Calculated properties

When the reaction [Hf(OH)4(H2O)2] + C4H6O6 ⇌ [Hf(C4H3O6)(OH)(H2O)3] + 2 H2O in aqueous solution (ligand, in any protonation state: L-tartrate) is calculated with r²SCAN-D4/SMD//B3LYP-D4 with no outer waters (remark: not checked against measurements, and ωB97M-V/SMD's mean absolute error on binding constants is 8.1 log units), the log10 of the equilibrium constant at 25 °C is 10.0.
We ran r²SCAN-D4//ωB97X-D3(BJ) on dissociative electron attachment to gas-phase Mo(CO)2(N2) producing Mo(CO)2⁻ and N2 (remark: not checked against measurements) and found that its thermochemical threshold energy at 0 K is 0.12 eV.
When BuNH2 adsorbed on dried amorphous SiO2, with strained, exposed Si and 1.4 free OH per nm² (0.69 intact molecules per nm²) is calculated with RPBE-D3//r²SCAN+rVV10 (remark: the same calculation in r2SCAN+rVV10 missed its lab check; one small patch, and a learned potential made the glass; the surface is metastable, as it has a lower form), the adsorption energy (negative if bound) is -1.94 eV.
When the reaction AlBr* + F* + SiBr4(g) → AlBr2* + SiFBr3(g) at a top Al atom (originally bonded to 5 F) on non-crystalline AlF3 (cell area 1.39 nm²) is calculated with HSE06-D3(BJ)//r²SCAN+rVV10 (remark: not checked against measurements; one site of one small amorphous model), the reaction energy of the ligand's uptake is -0.09 eV.
We ran DFT (r2SCAN) on the point defect C_As in GaAs (gallium(III) arsenide) (defect charge of -1) and found that its distance from C to Ga (the 4 nearest Ga) is 2.05 Å and its stretching force constant between C and Ga (the 4 nearest Ga) is 7.0 eV/Å².
When the O vacancy in ZnInGaO4 (indium gallium zinc oxide) [R3m, No. 160] (ordered cell, site: O (nearest neighbors 1 Ga, 3 In), charge state: +2, carrier scattering excluded, directional avg.) is calculated with HSE06 (partly with r²SCAN force constants) + T-matrix and Boltzmann transport (remark: the same calculation in r2SCAN missed its lab check on dopants that give free carriers; the defect's scattering is probably a little low; the real, disordered material conducts heat much less well; a lower structure may have been missed; this charge state may not be the stable one), the lattice thermal conductivity at 300 K (1e17 defects/cm³) is 25.4 W/(m K), the lattice thermal conductivity at 300 K (1e18 defects/cm³) is 25.3 W/(m K), the lattice thermal conductivity at 300 K (1e19 defects/cm³) is 24.8 W/(m K), the lattice thermal conductivity at 300 K (1e20 defects/cm³) is 21.4 W/(m K) and the lattice thermal conductivity at 300 K (1e21 defects/cm³) is 13.3 W/(m K).
We ran hybrid DFT (HSE06) on LiCu2Sn [P63/mmc] (r2SCAN structure) and found that its ballistic conductance per area (across the (0001) plane) is 0.576 ×10¹⁵ S/m², its ballistic conductance per area (across the (10-10) plane) is 0.551 ×10¹⁵ S/m², its ballistic conductance per area (across the (11-20) plane) is 0.551 ×10¹⁵ S/m² and its ballistic conductance per area (across the (10-11) plane) is 0.561 ×10¹⁵ S/m².
We ran scalar-relativistic r²SCAN on a two-atom system of uncharged Na and Pt in free space (most stable electronic state found within the spin-unrestricted approach) and found that its net number of unpaired spins (0.25 Å apart) is 1, its net number of unpaired spins (0.3 Å apart) is 1, its net number of unpaired spins (0.35 Å apart) is 1, its net number of unpaired spins (0.4 Å apart) is 1, its net number of unpaired spins (0.45 Å apart) is 1 and its net number of unpaired spins (0.5 Å apart) is 1.
We ran optB88-vdW//rev-vdW-DF2 on the reaction Ir(EtCp)(cod)* → Ir(cod)* + (EtCp)* on Ir(111) precovered with 1.2 (EtCp) per nm² (1.61 nm² cell, cod: 1,5-cyclooctadiene) (remark: the same calculation in rev-vdW-DF2 missed its lab check on clean surfaces' barriers; the barrier may be too high, as the path starts above the reactants' lowest state; any barrier to entering the layer is left out; the saddle is mainly another motion than the bond's breaking) and found that its energy of the transition state relative to the gas-phase reactant is -0.30 eV.
When O interstitial in amorphous In-Ga-O (In:Ga = 3:1) (site that forms a peroxide in charge state 0, with one O bonded to Ga at 2.04 Å and In at 2.14 Å and the other to In at 2.16, 2.32 and 2.40 Å, EF at the CBM, relative to ½O2) is calculated with HISS (remark: a learned potential made the glass; not checked against measurements, and a related check on crystals missed; one site in one model), the formation energy (charge 0) is 0.84 eV and the formation energy (charge -2) is -0.95 eV.
We ran hybrid DFT (HSE06) on the Vac_N–B_Si pair in Si2N2O (disilicon dinitride oxide) [Cmc21, No. 36] (charge -1, spin 1/2, about C1 symmetry, nucleus: O with 2 Si at 1.61 to 1.65 Å, 4.71 Å from the atom with the most spin) (remark: this charge is never the stable one) and found that its net p spin on the atom (in its PAW sphere) is 0.021 electrons.
We ran r²SCAN-D4//ωB97X-D3(BJ) on electron-impact ion-pair formation from gas-phase MoOCl(NH2) giving MoCl(NH2)⁺ and O⁻ (remark: not checked against measurements; a ground state's spin is unsure) and found that its thermochemical threshold energy at 0 K is 12.72 eV.
We ran LAK + Boltzmann transport with a constant mean free path on MnP-type iridium monosilicide [Pnma, No. 62] (relaxed using the r2SCAN functional, b the shortest axis and c the longest) (remark: the same calculation in r2SCAN missed its lab check; the lattice has imaginary phonons at 295 K in one or more functionals; so anisotropic that a polycrystal's value can lie far from the mean) and found that its apparent carrier density from the size of the mean Hall coefficient at 295 K is 1.42 ×10²² cm⁻³ and its Hall mobility at 295 K per nm of mean free path is 2.54 cm²/(V s).
When a Zn atom (bonded to 4 O; 2.36 Å from the defect) at an O vacancy (charge +2; the missing O was bonded to 4 Zn; nearest metals Zn at 2.1 Å, Zn at 2.4 Å, Zn at 2.5 Å, Zn at 2.9 Å and Ga at 3.0 Å) in amorphous Ga-Zn mixed oxide with a molar Ga-to-Zn ratio of 1:2 is calculated with HSE06 on r²SCAN geometries (remark: such values missed their lab check; a learned potential made the glass; includes a lasting rearrangement of the glass), the quadrupole coupling C_Q of ⁶⁷Zn is 24.8 MHz.
We ran B2GP-PLYP-D3(BJ)//ωB97X-D3(BJ) on the gas-phase ion-pair formation e⁻ + SnF(NH2) → SnF⁺ + NH2⁻ + e⁻ (remark: not checked against measurements) and found that its thermochemical threshold energy at 0 K is 9.91 eV.
When the surface reaction CCHCHCHC* + O* ⟶ CCHCHCC* + OH* on the Mo(110) slab is calculated with rev-vdW-DF2, the C-H distance in the transition state (breaking bond) is 1.66 Å, the H-O distance in the transition state (forming bond) is 1.30 Å, the magnitude of the transition state's imaginary frequency (rigid slab) is 1543 cm-1, the net Bader charge on the adsorbate in the transition state is -2.90 e and the zero-point correction to the forward barrier is -0.16 eV.
When the gas-phase reaction WF5 → WF4 + F is calculated with PBE0-D3(BJ), the bond dissociation enthalpy at 298 K is 453.0 kJ/mol and the reaction entropy at 298 K and 1 bar is 116 J/(mol K).
We ran PBEsol (partly with r²SCAN force constants) + T-matrix and Boltzmann transport on the point defect Ta_i in 3C-silicon carbide [F-43m, No. 216] (N_defect = 1e20 cm^-3, charge state +3, free-carrier scattering omitted) (remark: the same calculation in r2SCAN missed its lab check on dopants that give free carriers; the defect's scattering is probably a little low; may not be converged in the phonon mesh; from a small supercell, whose images affect the defect strongly; rough, as a distortion around the defect is nearly unstable) and found that its lattice thermal conductivity at 200 K is 120 W/(m K), its lattice thermal conductivity at 400 K is 89.5 W/(m K) and its lattice thermal conductivity at 600 K is 72.5 W/(m K).
When a surface Rh atom (bonded to 9 Rh, and to O of the adsorbate; 0.1 Å above the adsorbate-free surface's top heavy atom) beside intact adsorbed SO2 on bare Rh(111) slab (1.01 nm⁻² coverage) is calculated with PBEsol ΔSCF on r²SCAN+rVV10 geometries, the core-level Rh 3d5/2 binding energy (from the Fermi level, calibrated to one measured line) is 307.05 eV and the core-level Rh 3d5/2 binding-energy shift (relative to the substrate's own line) is -0.17 eV.
We ran DFT (r2SCAN) on an O atom (bonded to 2 In and 1 Ga at 1.81 to 2.10 Å) in a-InGaZnO (In:Ga:Zn = 2:1:2) (quenched, defect-free, sample ID 4) (remark: such values missed their lab check; a learned potential made the glass) and found that its quadrupole coupling C_Q of ¹⁷O is 5.29 MHz and its field-gradient asymmetry η is 0.47.
We ran DFT (PBEsol) on a 5-atom Nb cluster on monolayer h-BN (unreacted with the surface) (remark: the same calculation in r2SCAN+rVV10 missed its lab check) and found that its energy of the heaped or upright form less the flat-lying form is -0.54 eV.
When Li on Cu's site in θ-CuAl2 [I4/mcm] is calculated with DFT (r2SCAN) (remark: not checked against measurements), the lowest principal value of the elastic dipole (positive if it expands the crystal) is 0.3 eV, the middle principal value of the elastic dipole (positive if it expands the crystal) is 1.6 eV and the highest principal value of the elastic dipole (positive if it expands the crystal) is 1.6 eV.
We ran r²SCAN with HSE06 band edges on Zn on Zr's site in HfZrO4 [Cmmm] and found that its zero phonon line (electron capture at charge +2) is 4.34 eV and its relaxation energy (electron capture at charge +2) is 3.46 eV.
When a two-atom system of uncharged Ge and Ba in free space (lowest-energy electronic solution found, vs. two non-interacting atoms) is calculated with scalar-relativistic r²SCAN (remark: not checked against measurements), the interaction energy (0.7 Å apart) is 845.9 eV, the interaction energy (0.8 Å apart) is 510.9 eV, the interaction energy (0.9 Å apart) is 315.5 eV, the interaction energy (1 Å apart) is 203.0 eV, the interaction energy (1.1 Å apart) is 135.2 eV and the interaction energy (1.2 Å apart) is 91.49 eV.